First-principles data

[rev-vdW-DF2] bare Al(111), band of the Al-F stretch of F bonded to Al and Mo (mixed with the Mo-F stretch of F bonded to Mo; the higher in wavenumber of 2 such; one mode per cell) at the reacting site after the step MoF6 → MoF5* + F*, 1.1 nm² cell (remark: such values missed their lab check in r2SCAN+rVV10; the product may have lower forms): harmonic vibrational wavenumber ν̃ = 569 cm^-1
[RPBE] In migration along the N-terminated Cu(111)/TiN(111) coincidence interface, matched at 4:3 surface cells, rotated by 30°, TiN strained by -2.4% and -2.4% (remark: the same calculation in r2SCAN missed its lab check; an idealized interface): relative energy of substitutional In, referenced to the most stable In state there = 0.10 eV, energy of the In_Cu–v_Cu pair above the most favourable In configuration there = 0.00 eV
[rev-vdW-DF2//r²SCAN+rVV10] β-Si₃N₄(0001) terminated with 6.0 NH₂ and 6.0 NH groups per nm², reaction N-H* + Zr(OMe)4 → N-Zr(OMe)3* + MeOH (first ligand exchange), 1.50 nm² cell (remark: not checked against measurements): E_ads before reaction (negative = bound) = -0.99 eV, net energy change from isolated reactants to isolated products = 0.31 eV, reaction energy from separated reactants to separated products at the most favorable site found = -0.20 eV, reaction energy from isolated reactants to adsorbed products (before desorption) = -0.54 eV, ΔE for desorption of the volatile product = 0.85 eV
[DFT (r2SCAN)] germanium (Fd3̄m, No. 227), ordered substitutional alloy with Bi occupying 1/16 of the Ge sites, neutral Ge15Bi cell of symmetry F-43m, in tension along [111], other stresses relaxed: relative change in volume ΔV/V_0 under 1% tensile strain = 0.5 %, relative change in volume ΔV/V_0 under 2.5% tensile strain = 1.3 %, relative change in volume ΔV/V_0 under 5% tensile strain = 2.9 %, relative change in volume ΔV/V_0 under 7.5% tensile strain = 4.6 %, relative change in volume ΔV/V_0 under 10% tensile strain = 6.5 %, relative change in volume ΔV/V_0 under 11.2% tensile strain = 7.4 %
[r²SCAN+rVV10] clean Si(001)-(2×1), reaction H2Se(g) → SeH* + H* (dissociative adsorption) at facing atoms of two dimer rows (bare Si and bare Si), 2.36 nm² cell (remark: a state with two lone dangling bonds may have a lower, spin-polarized form): ZPE correction to the reaction energy, separated reactants → product = 0.08 eV
[rev-vdW-DF2] AlH(CH₃)(a) → Al(CH₃)(a) + H(a) on the Al-terminated (100) face of NiAl (remark: this method puts whole depositions too far uphill): reaction energy with each species adsorbed separately = -0.27 eV
[optB88-vdW//rev-vdW-DF2] N2 adsorbed on Ru(0001) precovered with 2.9 PF3 per nm², 1.02 nm² cell (remark: the same calculation in rev-vdW-DF2 missed its lab check on clean surfaces): adsorption energy ΔE_ads (exothermic negative) = -0.78 eV, coverage-induced change in adsorption energy from the clean surface (positive if weaker) = -0.05 eV
[one-shot HSE06 on r²SCAN+rVV10 orbitals and geometries] a free-standing (110) film of 6 cation layers cut from rutile (P42/mnm) TiO2, 2×1 cell, bare, doped with 2 N for O and 1 O vacancy per 38 Å² cell, dopants in the outermost cation layer (remark: not checked against measurements): solution energy with NH₃ consumed and H₂O released = 2.279 eV per N
[DFT (r2SCAN)] KTaO3 (Pm-3m), cleavage on the (100) plane, cubic perovskite structure, cut between atomic planes 2.00 Å apart, with K and O outermost on one side and Ta and O on the other: bonds cut per unit area of the cleavage plane = 31.4 per nm², longitudinal elastic constant normal to the plane = 467 GPa
[harmonic transition-state theory on RPBE//rev-vdW-DF2] reaction Al(CH3)* → Al* + CH3* on Al-terminated γ-TiAl(110) precovered with 11.0 C per nm², 1.37 nm² cell (remark: the surface itself rearranges; the layer rearranges into a lower form than its reference; the layer has a lower arrangement that the search missed; the saddle has no imaginary mode on a rigid slab; counts from the reactant's rearranged layer; may include a further rebuilding of the surface; may be too fast, as any rise to the separated fragments isn't counted): log10(k_1/s⁻¹), forward step, T = 200 °C = -1.2, log10(k_1/s⁻¹), forward step, T = 300 °C = 1.1, log10(k_1/s⁻¹), forward step, T = 400 °C = 2.7
[HSE06 ΔSCF on r²SCAN+rVV10 geometries] amorphous SiO2 with 4.1 OH per nm², C atom (in C6H16NSi; bonded to 3 H and Si; one of 2 alike) of the adsorbed product of the step O-H* + SiMe3(NEt2) → O-SiMe2(NEt2)* + CH4, coverage 0.69 per nm² (remark: not checked against measurements; one small patch, and a learned potential made the glass; the surface is metastable, as it has a lower form; the product may have lower forms): core-level C 1s binding-energy shift (relative to C bonded to 3 H and Si in gaseous SiMe3(NEt2)) = 0.20 eV
[B3LYP-D4/C-PCM] first transition state in the aqueous cleavage of the Si-O bond of Si(OH)3-OH by water (helped by acetic acid), 3 further explicit waters, etchant at 1 mol/L, associative path; at this point: Si-O forms and 2 H transfers: internuclear distance of the scissile Si–O bond to the leaving group = 1.748 angstrom, unsigned wavenumber of the imaginary mode = 660 cm^-1, forming Si–O bond distance = 1.845 angstrom, entering group–reaction centre–leaving group angle = 86 °
[DFT (r2SCAN)] dimolybdenum carbide (Pbcn, No. 60), Ag substitutional on Mo (Ag_Mo) (remark: not checked against measurements): heat of solution of silver (references: bulk Ag and bulk Mo) = 2.80 eV
[DFT (r2SCAN)] (Mg, Zr)-codoped wurtzite AlN (25% and 25% of cation sites, respectively) with consecutive basal planes filled in turn by the dopants, stress-free, Al24Mg12Zr12N48 cell, uniform polarization reversal through the layered hexagonal structure (remark: not checked against measurements): polarization reversal barrier = 60.9 meV per formula unit, E_reversed − E_initial (dopants fixed in place) = 0.0 meV per formula unit, P_s along c (ΔP/2) = 116.9 μC/cm²
[RPBE on r²SCAN geometries] iridium monosilicide (Pnma, No. 62), Sb substitutional on Si (Sb_Si) (remark: not checked against measurements): heat of solution of antimony (references: bulk Sb and bulk Si) = 1.44 eV
[r²SCAN+rVV10] free-standing (112̄0) film of hexagonal La₂O₃, space group P-3m1, 8 cation layers thick, indexed on a 3.9 × 3.9 × 6.1 Å cell, with 4 H2O taken up on each face per 41 Å² cell (remark: not checked against measurements; some molecules are loosely bound and turn easily; sensitive to the arrangement of H): mean length of the bonds from μ_3-OH to cations on the higher-vacuum-level face = 2.52 angstrom, mean QTAIM charge of OH bonded to 3 cations at the surface with the higher vacuum energy level = -0.74 e, mean length of the bonds from μ_4-OH to cations on the higher-vacuum-level face = 2.64 angstrom, mean QTAIM charge of OH bonded to 4 cations at the surface with the higher vacuum energy level = -0.77 e, mean Bader charge of H2O bound to no cations (at the face with the higher vacuum level) = -0.03 e, avg. bond length of H₂O bound to 1 cation (higher-E_vac face) = 2.52 angstrom
[r²SCAN ΔSCF on r²SCAN+rVV10 geometries] (111) surface of iridium with 25% of its fcc hollows occupied by oxygen in a 2×2 superstructure, Si atom (bonded to F and 3 C) of intact adsorbed SiMe3F, coverage 0.98 per nm² (remark: its lab check passed, but had no case like this; the hole is probably overscreened in this small cell): Si 2p3/2 BE (vs. E_F, one-point calibration to experiment) = 101.06 eV
[hybrid DFT (HSE06)] ordered Mg₀.₂₅Zn₀.₇₅Se (P4̄3m, No. 215), Mo at an interstitial site (Moᵢ), an ordered alloy: Mo–Se nearest-neighbour bond length for charge +3 = 2.69 angstrom, Mo–Zn nearest-neighbour bond length for charge +2 = 2.69 angstrom, Mo–Zn nearest-neighbour bond length for charge +1 = 2.61 angstrom, Mo–Zn nearest-neighbour bond length for charge 0 = 2.60 angstrom
[DFT (r2SCAN)] TiC (Fm-3m), Ir migration by the vacancy mechanism, on C's site, paired with a vacancy of C (remark: this method missed its lab check): Q at fixed vacancy concentration = 2.04 eV
[hybrid DFT (HSE06)] β-Ga2O3 (C2/m), S on O's site next to a vacancy of O, charge +1, spin 1/2, on the O site with 3 Ga at a mean 1.91 Å and the O site with 3 Ga at a mean 1.91 Å, about C1 symmetry, nucleus: O with 3 Ga at 1.84 to 1.95 Å, 1.85 Å from the atom with the most spin (remark: this charge is never the stable one): ¹⁷O HFC principal value A_ii (lowest in magnitude) = -23.9 MHz, oxygen-17 hyperfine interaction tensor eigenvalue with the middle absolute value = -24.2 MHz, largest-magnitude principal value of the ¹⁷O hyperfine tensor = -44.8 MHz, A_iso^core(¹⁷O) = 5.12 MHz
[r²SCAN+rVV10//rev-vdW-DF2] reaction Rh(C2H4)2(Cp)* + H* → Rh(C2H4)2* + CpH* on Rh(111) precovered with 12.7 H per nm², 1.57 nm² cell (remark: the same calculation in rev-vdW-DF2 missed its lab check on clean surfaces' barriers; the barrier may be too high, as the path starts above the reactants' lowest state; the energy of spin polarization is rev-vdW-DF2's; only an estimate, as no saddle converged; the slab's lower magnetic state isn't used): E_act vs. separately adsorbed reactants = 2.23 eV
[ωB97M-V/SMD//B3LYP-D4] first transition state in the aqueous cleavage of the Si-Si bond of Si(SiH3)2F-SiH3 (a cluster model of silicon) by F⁻ with NH4⁺, 3 further explicit waters, etchant at 1 mol/L, its parts already together, associative path; at this point: Si-F forms: Si(central)–Si(leaving) Wiberg index = 0.97, IAO net charge q(Si) of the central atom = 0.51 e, partial charge on the leaving silicon from intrinsic atomic orbital analysis = 0.39 e
[r²SCAN molecular dynamics] fluorinated monoclinic HfO2(001), with 7.6 bridging F per nm², then modified (added HF: 0.9 per nm²), recoil ejection of HfF from the surface, kick along the outward normal to the group HfF as a whole, which has 4 Hf-O and 2 Hf-F bonds to the surface and whose Hf lies 1.74 Å below the highest atom, 1.06 nm² cell at 0 K, one trajectory after a recoil of 14.12 eV, the departing fragment being the kicked atoms with any ligands that hung on them, less any that have broken away (remark: may be off, as the trajectory didn't conserve energy well): sphere-projected magnetic moment of the leaving fragment at 155.8 fs = 0.00 μB, sphere-projected magnetic moment of the leaving fragment at 193.3 fs = 0.00 μB, sphere-projected magnetic moment of the leaving fragment at 226.3 fs = 0.00 μB, sphere-projected magnetic moment of the leaving fragment at 259.3 fs = 0.00 μB, sphere-projected magnetic moment of the leaving fragment at 295.3 fs = 0.00 μB, sphere-projected magnetic moment of the leaving fragment at 337.29 fs = 0.00 μB
[ωB97X-D3(BJ)] the gas-phase protolysis MoHCp(CO)3 + HCl → MoCpCl(CO)3 + H2: bond length r(Mo–H) (reactant 1, reacting bond) = 1.70 angstrom, Mayer's bond order for the reacting molybdenum-hydrogen bond in the first-listed reactant = 0.72, Hirshfeld partial charge on the Mo atom of the first reactant = 0.30 e, internuclear distance of the reacting H–Cl bond in the second reactant = 1.28 angstrom, Mayer bond index for the H-Cl bond that reacts in the second reactant = 0.99